[hybrid DFT (HSE06)] SnCaK2Te4 (space group I-42m): computed E_g^dir = 1.76 eV